{"compound": "bare Cu(111) slab", "system": "O atom (bonded to C, and to Cu of the surface) of intact adsorbed acetic acid, surface coverage 1.14 nm⁻²", "method": "PBEsol ΔSCF on r²SCAN+rVV10 geometries", "remark": "not checked against measurements", "O 1s binding energy shift relative to O bonded to C in gas-phase AcOH (work function of the adsorbate-free surface added) [eV]": -1.17}
{"compound": "(101) face of alpha-cristobalite SiO2 carrying 4.9 hydroxyls per square nanometre as single silanols", "system": "O atom (in a molecule with no bond to the surface; bonded to H and C; accepting an H bond from O, donating an H bond to O) of intact adsorbed 2,2,6,6-tetramethyl-3,5-heptanedione (enol), surface coverage 0.61 nm⁻²", "method": "HSE06 ΔSCF on r²SCAN+rVV10 geometries", "remark": "not checked against measurements", "core-level O 1s binding-energy shift (relative to O bonded to H and C in gaseous Hthd) [eV]": 0.75}
{"compound": "underdense amorphous InGaZnO4 of density 5.24 g/cm³", "system": "O atom (neighbours Zn at 1.91 Å (which has 4 O), In at 2.06 Å (5 O), In at 2.10 Å (5 O); 2.82 Å from the defect) at interstitial H (charge -1; as H on metal; nearest metals Zn at 1.6 Å, In at 2.0 Å, Ga at 2.9 Å, Ga at 3.1 Å and In at 3.3 Å)", "method": "r²SCAN ΔSCF", "remark": "not checked against measurements; a learned potential made the glass; usually not the lowest form at this charge; without the cell's charged background, about 0.2 eV higher per unit of positive charge", "O 1s core-level binding energy shift relative to the O average in the defect-free film [eV]": -1.46}
{"compound": "orthorhombic Hf0.5Zr0.5O2 capacitor with W(001) electrodes", "system": "O atom (bonded to 1 W at 1.96 Å and 2 Zr at 2.07 to 2.14 Å; 1.9 Å into the orthorhombic Hf0.5Zr0.5O2 from the electrode's outer plane that the polarization points away from) in a stack", "method": "r²SCAN ΔSCF", "remark": "atoms' shifts narrowly missed their lab check; one small model of the interface; the shift's zero is unsure by a few tenths of an eV", "O 1s CLS (ref. mean BE in o-Hf0.5Zr0.5O2, 3–5.5 Å away from the metal) [eV]": -0.43}
{"compound": "Ru(0001), with a full layer of H in fcc hollows", "system": "O atom (in C3H2CoNO4; bonded to C; one of 3 alike) of reacted Co(CO)3(NO) (turned into C3HCoNO4 (with H from the slab, on H and Ru)), coverage 0.99 per nm²", "method": "r²SCAN ΔSCF on r²SCAN+rVV10 geometries", "remark": "not checked against measurements; other products may be lower; a charge-transfer final state, so the main line may lie higher", "O 1s binding energy shift relative to O bonded to C in gas-phase Co(CO)3(NO) (work function of the adsorbate-free surface added) [eV]": -1.93, "screening term in ΔEB(O 1s) relative to C-bound O in Co(CO)3(NO)(g), with the adsorbate-free work function φ added to the Fermi-referenced EB [eV]": -2.33}
{"compound": "cassiterite (SnO2)", "system": "Mo substitutional on Sn, charge +2, atom: O with 1 Mo at 1.92 Å and 2 Sn at 2.17 to 2.18 Å, 1.9 Å from the defect", "method": "r²SCAN ΔSCF", "remark": "such values missed their lab check", "ΔEB(O 1s) relative to the perfect crystal [eV]": 0.99, "O 1s initial-state CLS vs. defect-free bulk [eV]": 1.57, "final-state term of the O 1s CLS (referenced to the defect-free bulk) [eV]": -0.58}
{"compound": "amorphous mixed oxide of indium, gallium and zinc in the atomic proportions 5:1:3", "system": "O atom (neighbours Zn at 1.89 Å (which has 3 O), In at 2.18 Å (5 O), In at 2.27 Å (5 O), In at 2.27 Å (5 O); 2.61 Å from the defect) at an O vacancy (charge +2; the missing O was bonded to 2 In and 2 Zn; nearest metals Zn at 2.3 Å, In at 2.6 Å, Zn at 2.8 Å, In at 2.8 Å and Ga at 3.1 Å)", "method": "HSE06 ΔSCF on r²SCAN geometries", "remark": "not checked against measurements; a learned potential made the glass; includes a lasting rearrangement of the glass; without the cell's charged background, about 0.2 eV higher per unit of positive charge", "O 1s core-level binding energy shift relative to the O average in the defect-free film [eV]": 1.11}
{"compound": "bare, unpassivated (110) RuAl", "system": "O atom (in C5CrO5; bonded to C and Cr) of reacted Cr(CO)6 (split into C5CrO5 (on Al and Ru) and CO (on Al and Ru)), surface coverage 1.00 nm⁻²", "method": "RPBE ΔSCF on r²SCAN+rVV10 geometries", "remark": "not checked against measurements; other products may be lower", "O 1s binding energy shift relative to O bonded to C in gas-phase Cr(CO)6 (work function of the adsorbate-free surface added) [eV]": -4.11}
{"compound": "amorphous indium-gallium oxide (1:5 In:Ga)", "system": "O atom (neighbours Ga at 1.85 Å (which has 4 O), Ga at 1.86 Å (4 O), In at 2.16 Å (5 O)), quenched, defect-free, sample ID 2", "method": "HSE06 ΔSCF on r²SCAN geometries", "remark": "not checked against measurements; a learned potential made the glass", "O 1s core-level binding energy shift relative to the O average in the defect-free film [eV]": 0.07}
{"compound": "amorphous mixed oxide of indium, gallium and zinc in the atomic proportions 4:2:3", "system": "O atom (neighbours Ga at 1.82 Å (which has 4 O), Ga at 1.96 Å (5 O), In at 2.09 Å (5 O)), quenched, defect-free, sample ID 5", "method": "r²SCAN ΔSCF", "remark": "not checked against measurements; a learned potential made the glass", "O 1s core-level binding energy shift relative to the O average in the defect-free film [eV]": 0.22}
{"compound": "amorphous mixed oxide of indium, gallium and zinc in the atomic proportions 10:1:1", "system": "O atom (neighbours Ga at 1.85 Å (which has 4 O), In at 2.09 Å (4 O), In at 2.11 Å (3 O); 3.23 Å from the defect) at an O vacancy holding one H (charge -1; as H on metal; the missing O was bonded to 3 In; nearest metals In at 2.1 Å, In at 2.1 Å, In at 3.1 Å, In at 3.6 Å and Ga at 3.7 Å)", "method": "LAK ΔSCF on r²SCAN geometries", "remark": "not checked against measurements; a learned potential made the glass; it may ionize in a larger cell; metals trap two of the electrons, and in HSE06 such forms are almost never as stable as charge +1; includes a lasting rearrangement of the glass; without the cell's charged background, about 0.2 eV higher per unit of positive charge", "O 1s core-level binding energy shift relative to the O average in the defect-free film [eV]": 0.18}
{"compound": "antiferrodistortive SrTiO3", "system": "vacancy-vacancy pair (V(Ti)–V(O)), charge -2, on the O site with 2 Ti at 1.96 Å and 4 Sr at 2.67 to 2.85 Å, atom: O with 1 Ti at 1.78 Å and 4 Sr at 2.57 to 2.74 Å, 2.1 Å from the defect", "method": "HSE06 ΔSCF on r²SCAN geometries", "remark": "such values missed their lab check", "O 1s binding energy shift with respect to the corresponding site in the pristine bulk [eV]": -0.53, "O 1s core-level shift with respect to the site-averaged pristine bulk value [eV]": -0.52}
{"compound": "m-phase ZrO2(010) film between TiN(001) contacts with 5.5 added oxygen atoms per square nanometer", "system": "O atom (bonded to 1 H at 0.97 Å, 1 Ti at 2.06 Å and 1 Zr at 2.12 Å; bonded to the added H; 1.9 Å into the monoclinic ZrO2(010) from the electrode's outer plane) at interstitial H (2.0 Å into the monoclinic ZrO2(010) from the electrode's outer plane) in a stack", "method": "PBEsol ΔSCF on r²SCAN geometries", "remark": "atoms' shifts narrowly missed their lab check; one small model of the interface", "O 1s binding energy shift with respect to the same atom without the defect [eV]": 1.74, "initial-state term of ΔEB(O 1s) relative to the same atom in the defect-free model [eV]": 0.67, "final-state term of ΔEB(O 1s) relative to the same atom in the defect-free model [eV]": 1.07}
{"compound": "amorphous InGaZnO4 with an amorphous SiO2 overlayer (model #2)", "system": "O atom (bonded to 2 Si at 1.59 to 1.62 Å with an angle of 133°; 4.9 Å from the defect's centre; 4.7 Å into the amorphous SiO2 from the interface) at an O vacancy (charge 0; 4.4 Å into the amorphous SiO2 from the interface) in a stack", "method": "r²SCAN ΔSCF on HSE06 geometries", "remark": "atoms' shifts narrowly missed their lab check; one small model of the interface; includes this model's interface dipole", "oxygen 1s binding energy minus its average over the interior of the amorphous InGaZnO4 lacking the defect [eV]": 2.05}
{"compound": "amorphous indium-zinc oxide (5:1 In:Zn)", "system": "O atom (neighbours In at 2.01 Å (which has 5 O), In at 2.08 Å (5 O), In at 2.09 Å (6 O)), quenched, defect-free, sample ID 1", "method": "LAK ΔSCF on r²SCAN geometries", "remark": "not checked against measurements; a learned potential made the glass", "O 1s core-level binding energy shift relative to the O average in the defect-free film [eV]": 0.33}
{"compound": "amorphous mixed oxide of indium, gallium and zinc in the atomic proportions 3:1:2", "system": "O atom (of those within 4 Å) whose 1s level changes most at an O vacancy holding two H (charge 0)", "method": "r²SCAN ΔSCF", "remark": "not checked against measurements; a learned potential made the glass; some sites include a lasting rearrangement of the glass", "average O 1s chemical shift from the mean oxygen binding energy in the defect-free film (5 sites) [eV]": -0.30, "XPS binding-energy shift of O 1s from the oxygen average in the defect-free film (lowest value among 5 sites) [eV]": -0.64, "O 1s binding energy minus its mean over O atoms in the defect-free film, highest of 5 sites [eV]": 0.18, "1σ scatter in ΔEB(O 1s) over 5 sites [eV]": 0.32}